According to r²SCAN+rVV10 with HSE06 band edges, a WC(10-10) (P-6m2)/Ca3PN(100) (Pm-3m) stack, lattice match 2 (remark: this method failed a lab check: a barrier's change between two metals on one substrate) has an n-type Schottky barrier of 0.855 eV and a p-type Schottky barrier of 0.764 eV.
According to r²SCAN+rVV10 with HSE06 band edges, an Al(100) (Fm-3m)/MgSiAs2(110) (I-42d) stack, lattice match 3 (remark: this method failed a lab check: a barrier's change between two metals on one substrate) has an n-type Schottky barrier of 0.541 eV and a p-type Schottky barrier of 1.22 eV.
At the r²SCAN+rVV10 with HSE06 band edges level, a TiSe2(0001) (P-3m1)/InGaAs2(100) (P-4m2) [zincblende (110)] stack (remark: this method failed a lab check: a barrier's change between two metals on one substrate) shows an n-type Schottky barrier of 0.581 eV and a p-type Schottky barrier of -0.0221 eV.
At the r²SCAN+rVV10 with HSE06 band edges level, a WP2(021) (Cmc21)/MgPSe3(0001) (R-3) stack (remark: this method failed a lab check: a barrier's change between two metals on one substrate) shows an n-type Schottky barrier of 1.59 eV and a p-type Schottky barrier of 1.42 eV.